Calculated properties

Within ωB97M-V//ωB97X-D3(BJ), gaseous i-C3F7CN (name: heptafluoroisobutyronitrile) (remark: not checked against measurements; DFT may falsely share the charge between the ion's pieces) is found to have an adiabatic ionization energy (the cation is much stretched) of 12.34 eV.
Within PBE0-D3(BJ)/SMD//B3LYP-D4, the nucleophilic cleavage by F⁻ of the Si–N bond in the Si(NH₂)₃-NH₂ cluster model of Si3N4 in aqueous media (3 additional explicit water molecules, 1 M etchant, associative mechanism) (remark: this method missed its lab check) is found to have a ΔG of the reactant complex vs. separated reactants (25 °C) of 21.3 kJ/mol, an activation free energy from the separated reactants to the first transition state (Si–F bond formation) at 25 °C of 75.1 kJ/mol, a ΔG(INT1, adduct) at 25 °C relative to separated reactants of 52.0 kJ/mol, a Gibbs energy ΔG of transition state 2 (transfer of hydrogen) relative to the infinitely separated reactants at 25 °C of 49.8 kJ/mol, a ΔG(separated reactants → adduct Int2) at 25 °C of 36.7 kJ/mol and a TS3 free energy vs. free reactants (Si-N bond rupture, 25 °C) of 62.4 kJ/mol.
Within r²SCAN+rVV10, Gd-doped antipolar orthorhombic Pbca ZrO₂ with 6.25% Gd on the cation sites and 1.56% charge-compensating O vacancies on the O sites (polar-phase (001) in-plane lattice, ε_∥ = +1%, this phase in its lowest-energy epitaxial orientation, single quasirandom Zr₃₀Gd₂O₆₃ supercell) is found to have an effective CN of Gd of 6.4, an average bond length l_av of Gd of 2.299 Å, an effective CN of Zr of 6.7, an average bond length l_av of Zr of 2.153 Å, an effective CN of O of 3.4 and an average bond length l_av of O of 2.156 Å.
An O atom (bonded to 2 In and 1 Ga; 3.08 Å from the defect) at an O vacancy holding two H (charge +2; as one H on metal and a hydroxyl; the missing O was bonded to 1 In and 2 Ga; nearest metals In at 1.8 Å, Ga at 1.8 Å, Ga at 2.7 Å, Ga at 2.9 Å and Ga at 3.5 Å) in a-InGaO (In:Ga = 3:1) was studied in LAK on r²SCAN geometries (remark: such values missed their lab check; a learned potential made the glass), where its nuclear quadrupole coupling constant C_Q of ¹⁷O equals -2.84 MHz.
Ir(CH₂CHCH₂)₂(ads) → Ir(CH₂CHCH₂)(CH₂CHCH)(ads) + H(ads) on Si-terminated IrSi(011) (axes b < a < c) was studied in r²SCAN+rVV10//rev-vdW-DF2 (remark: the same calculation in rev-vdW-DF2 missed its lab check), where its activation energy (E_a) relative to the adsorbed reactant state equals 0.94 eV.
F at the O position in α-Al₂O₃ in R3̄c (charge -1, atom: O with 3 Al at 1.81 to 1.85 Å and 1 F at 2.23 Å, 2.2 Å from the defect) was studied in HSE06 ΔSCF on r²SCAN geometries (remark: such values missed their lab check), where its O 1s core-level binding energy shift from the defect-free crystal equals -1.20 eV.
Ni at the Hf position in monoclinic HfO₂ in P2₁/c was studied in r²SCAN with HSE06 band edges (remark: less sure for a partly filled d or f shell; the host's gap may be too narrow; this method missed its lab check), where its (3-/2-) defect level above the top of the valence band equals 5.07 eV and its (3-/2-) defect level below the bottom of the conduction band equals 0.61 eV.
the molybdenum silicide MoSi₂ in I4/mmm (C11b, [100](010) shear, all other σ_ij = 0) was studied in r2SCAN (remark: past the first instability in r2SCAN), where its length of the most stretched Mo–Si bond at 17.5% shear strain equals 2.819 Å, its length of the most stretched Mo–Si bond at 21% shear strain equals 2.869 Å, its length of the most stretched Mo–Si bond at 24.5% shear strain equals 2.921 Å, its length of the most stretched Mo–Si bond at 28% shear strain equals 2.975 Å, its length of the most stretched Mo–Si bond at 31.5% shear strain equals 3.030 Å and its length of the most stretched Mo–Si bond at 35% shear strain equals 3.080 Å.
The reaction N-H* + MoO2Br2 → N-MoO2Br* + HBr on NH₂/NH-terminated amorphous Si₃N₄ (4.3 NH₂/nm², 4.3 NH/nm²) (surface cell area 1.16 nm², p = 10 Pa) was studied in transition-state theory on optB88-vdW//r²SCAN+rVV10 (remark: r2SCAN+rVV10 missed its lab check on sticking probabilities; its edge-sharing tetrahedra may be unusually reactive; one patch of a glass that a learned potential made; the slab has a lower form; with estimated vibrations), where its decadic logarithm of the rate coefficient in s⁻¹ for reaction out of the adsorbed state at 250 °C equals 7.9.
Rh single atom on freestanding 1H-MoS₂ (monolayer) with a 21.8° tilt grain boundary of 5-7 dislocation cores and Mo-Mo bonds (as adsorbed) was studied in r²SCAN+rVV10 (remark: this method missed its lab check), where its vertical distance from the sheet midplane equals 1.31 Å.
An In atom (bonded to 6 O at 2.10 to 2.57 Å) in a-InZnO (In:Zn = 1:3) (defect-free quenched configuration #1) was studied in LAK on r²SCAN geometries (remark: such values missed their lab check, which had only other elements; a learned potential made the glass), where its indium-115 quadrupolar coupling C_Q equals 245 MHz.
Within ωB97M-V//ωB97X-D3(BJ), the gas-phase dissociative electron attachment e⁻ + GeMe3(SMe) → GeMe2(SMe) + CH3⁻ (remark: not checked against measurements) is found to have a 0 K thermochemical threshold energy of 3.27 eV.